First-principles data

Bi₄Te₃Se₃ (space group Cm, #8); r2SCAN+rVV10; bulk modulus divided by modulus of rigidity: 1.62; longitudinal sound velocity: 2.71 km s⁻¹; transverse elastic wave velocity vt: 1.58 km s⁻¹; average speed of sound: 1.75 km s⁻¹; θ_Debye: 164 K; κph,min: 0.32 W/mK
Ho₅Co₂Bi (space group I4/mcm, #140); DFT (r2SCAN) (remark: metallic, and in good metals electrons carry most of the heat); bulk modulus divided by modulus of rigidity: 2.49; longitudinal sound velocity: 2.98 km s⁻¹; transverse elastic wave velocity vt: 1.53 km s⁻¹; average speed of sound: 1.71 km s⁻¹; θ_Debye: 176 K; κph,min: 0.40 W/mK
Zr₃Ir₂AuAl₃ (space group P6̄2m, #189); DFT (r2SCAN) (remark: metallic, and in good metals electrons carry most of the heat); bulk modulus divided by modulus of rigidity: 2.56; longitudinal sound velocity: 5.08 km s⁻¹; transverse elastic wave velocity vt: 2.58 km s⁻¹; average speed of sound: 2.89 km s⁻¹; θ_Debye: 330 K; κph,min: 0.84 W/mK
C₁₄H₉O₁₀S₂Yb (space group P1̄, #2); r2SCAN+rVV10; bulk modulus divided by modulus of rigidity: 1.90; longitudinal sound velocity: 4.31 km s⁻¹; transverse elastic wave velocity vt: 2.39 km s⁻¹; average speed of sound: 2.67 km s⁻¹; θ_Debye: 363 K; κph,min: 1.1 W/mK
Ba₂MgIn (space group Cmcm, #63); DFT (r2SCAN) (remark: metallic, and in good metals electrons carry most of the heat); bulk modulus divided by modulus of rigidity: 1.70; longitudinal sound velocity: 3.00 km s⁻¹; transverse elastic wave velocity vt: 1.72 km s⁻¹; average speed of sound: 1.91 km s⁻¹; θ_Debye: 168 K; κph,min: 0.31 W/mK
KV(SO₄)₂ (space group C2/m, #12); r2SCAN+U; bulk modulus divided by modulus of rigidity: 1.57; longitudinal sound velocity: 5.05 km s⁻¹; transverse elastic wave velocity vt: 2.96 km s⁻¹; average speed of sound: 3.29 km s⁻¹; θ_Debye: 407 K; κph,min: 1.1 W/mK
YPd₄Si (space group Cmmm, #65); DFT (r2SCAN) (remark: metallic, and in good metals electrons carry most of the heat); bulk modulus divided by modulus of rigidity: 3.53; longitudinal sound velocity: 4.91 km s⁻¹; transverse elastic wave velocity vt: 2.23 km s⁻¹; average speed of sound: 2.51 km s⁻¹; θ_Debye: 291 K; κph,min: 0.79 W/mK
Na4GeSe4·14H2O (space group C2); r2SCAN+rVV10; bulk modulus divided by modulus of rigidity: 2.59; longitudinal sound velocity: 3.88 km s⁻¹; transverse elastic wave velocity vt: 1.96 km s⁻¹; average speed of sound: 2.20 km s⁻¹; θ_Debye: 300 K; κph,min: 0.91 W/mK
KCo₂Se₂ (space group I4/mmm, #139); DFT (r2SCAN); bulk modulus divided by modulus of rigidity: 1.68; longitudinal sound velocity: 3.86 km s⁻¹; transverse elastic wave velocity vt: 2.23 km s⁻¹; average speed of sound: 2.47 km s⁻¹; θ_Debye: 267 K; κph,min: 0.61 W/mK
Ba₃P₃I₂ (space group Pnma, #62); r2SCAN+rVV10 (remark: metallic, and in good metals electrons carry most of the heat); bulk modulus divided by modulus of rigidity: 1.79; longitudinal sound velocity: 3.49 km s⁻¹; transverse elastic wave velocity vt: 1.98 km s⁻¹; average speed of sound: 2.20 km s⁻¹; θ_Debye: 201 K; κph,min: 0.39 W/mK
Sr₂Mg₁₂Sn₇ (space group P6̄, #174); DFT (r2SCAN) (remark: metallic, and in good metals electrons carry most of the heat); bulk modulus divided by modulus of rigidity: 1.65; longitudinal sound velocity: 4.53 km s⁻¹; transverse elastic wave velocity vt: 2.62 km s⁻¹; average speed of sound: 2.91 km s⁻¹; θ_Debye: 294 K; κph,min: 0.63 W/mK
CaY₆Te₈ (space group Fm3̄m, #225); r2SCAN+rVV10 (remark: metallic, and in good metals electrons carry most of the heat); bulk modulus divided by modulus of rigidity: 1.74; longitudinal sound velocity: 4.22 km s⁻¹; transverse elastic wave velocity vt: 2.41 km s⁻¹; average speed of sound: 2.68 km s⁻¹; θ_Debye: 254 K; κph,min: 0.51 W/mK
NaBa₂Ni₃O₆ (space group C2/m, #12); r2SCAN+U; bulk modulus divided by modulus of rigidity: 2.18; longitudinal sound velocity: 4.97 km s⁻¹; transverse elastic wave velocity vt: 2.65 km s⁻¹; average speed of sound: 2.96 km s⁻¹; θ_Debye: 366 K; κph,min: 0.99 W/mK
SrCo₂Si (space group R3̄m, #166); DFT (r2SCAN) (remark: metallic, and in good metals electrons carry most of the heat); bulk modulus divided by modulus of rigidity: 2.30; longitudinal sound velocity: 5.19 km s⁻¹; transverse elastic wave velocity vt: 2.73 km s⁻¹; average speed of sound: 3.05 km s⁻¹; θ_Debye: 338 K; κph,min: 0.82 W/mK
Y₃Mg₃PtCuZn (space group P6̄, #174); DFT (r2SCAN) (remark: metallic, and in good metals electrons carry most of the heat); bulk modulus divided by modulus of rigidity: 2.45; longitudinal sound velocity: 4.27 km s⁻¹; transverse elastic wave velocity vt: 2.20 km s⁻¹; average speed of sound: 2.46 km s⁻¹; θ_Debye: 262 K; κph,min: 0.62 W/mK
La₂CuGa₁₀ (space group I4/mmm, #139); DFT (r2SCAN) (remark: metallic, and in good metals electrons carry most of the heat); bulk modulus divided by modulus of rigidity: 1.87; longitudinal sound velocity: 4.42 km s⁻¹; transverse elastic wave velocity vt: 2.47 km s⁻¹; average speed of sound: 2.75 km s⁻¹; θ_Debye: 305 K; κph,min: 0.72 W/mK
RbK₂BiSe₃ (space group P2₁3, #198); r2SCAN+rVV10; bulk modulus divided by modulus of rigidity: 1.76; longitudinal sound velocity: 2.63 km s⁻¹; transverse elastic wave velocity vt: 1.49 km s⁻¹; average speed of sound: 1.66 km s⁻¹; θ_Debye: 153 K; κph,min: 0.30 W/mK
V₃O₇ (space group I4/mmm, #139); r2SCAN+U (remark: metallic, and in good metals electrons carry most of the heat); bulk modulus divided by modulus of rigidity: 2.53; longitudinal sound velocity: 8.31 km s⁻¹; transverse elastic wave velocity vt: 4.23 km s⁻¹; average speed of sound: 4.74 km s⁻¹; θ_Debye: 623 K; κph,min: 1.8 W/mK
La2MgN (space group R3m); r2SCAN+rVV10 (remark: metallic, and in good metals electrons carry most of the heat); bulk modulus divided by modulus of rigidity: 2.02; longitudinal sound velocity: 3.82 km s⁻¹; transverse elastic wave velocity vt: 2.09 km s⁻¹; average speed of sound: 2.33 km s⁻¹; θ_Debye: 234 K; κph,min: 0.51 W/mK
Ti₂ZnO (space group Cmcm, #63); DFT (r2SCAN) (remark: metallic, and in good metals electrons carry most of the heat); bulk modulus divided by modulus of rigidity: 1.85; longitudinal sound velocity: 6.81 km s⁻¹; transverse elastic wave velocity vt: 3.82 km s⁻¹; average speed of sound: 4.25 km s⁻¹; θ_Debye: 545 K; κph,min: 1.5 W/mK
Ca₈AgZn₂ (space group C2/m, #12); DFT (r2SCAN); bulk modulus divided by modulus of rigidity: 2.17; longitudinal sound velocity: 3.86 km s⁻¹; transverse elastic wave velocity vt: 2.06 km s⁻¹; average speed of sound: 2.30 km s⁻¹; θ_Debye: 216 K; κph,min: 0.44 W/mK
Sc₂Au₃In (space group P3̄m1, #164); DFT (r2SCAN) (remark: metallic, and in good metals electrons carry most of the heat); bulk modulus divided by modulus of rigidity: 3.73; longitudinal sound velocity: 3.58 km s⁻¹; transverse elastic wave velocity vt: 1.59 km s⁻¹; average speed of sound: 1.79 km s⁻¹; θ_Debye: 199 K; κph,min: 0.52 W/mK
Y₆PtAg₅ (space group Cmmm, #65); DFT (r2SCAN) (remark: metallic, and in good metals electrons carry most of the heat); bulk modulus divided by modulus of rigidity: 2.60; longitudinal sound velocity: 3.98 km s⁻¹; transverse elastic wave velocity vt: 2.01 km s⁻¹; average speed of sound: 2.25 km s⁻¹; θ_Debye: 234 K; κph,min: 0.54 W/mK